Simulation summary

According to optB88-vdW//rev-vdW-DF2, the reaction AlH(N(CH3)2)2* → AlH(N(CH3)2)* + N(CH3)2* on Al-terminated γ-TiAl(110) (remark: this method puts whole depositions too far uphill) has a reaction energy (each species adsorbed separately) of 0.35 eV.
According to r2SCAN on r2SCAN+rVV10 geometries, the reaction Si-O + H2O → Si-OH + H-O of one molecule with one Si-O bond in P2O5-SiO2 glass with an atomic ratio Si:P of 8:1 (model composition Si32P4O74) (for one representative 1.62 Å Si–O bond, attacked Si coordinated by 4 O, leaving O by 2 Si, Si–O–Si angle 137°) (remark: the same calculation in r2SCAN+rVV10 missed its lab check on reaction energies; the glass is a bond-switching model; includes a lasting rearrangement of the glass) has a reaction energy (from the free gas and the empty glass, negative if favourable) of 0.32 eV.
At the rev-vdW-DF2//r2SCAN+rVV10 level, the reaction O-H* + butanal → O-(butanal·H)* on OH-covered Cu2O(100) (5.6 bridging OH per nm²), a model for native Cu oxide (1.43 nm² periodic slab model) (remark: not checked against measurements) shows a reaction energy (from the separated reactants to the adsorbed products, with the surface annealed) of -0.82 eV.
At the rev-vdW-DF2 level, the elementary step CH3NH* → CH3N* + H* at the Al/Rh-terminated (110) surface of RhAl (remark: not checked against measurements) shows a reaction energy (each species adsorbed separately) of -0.23 eV.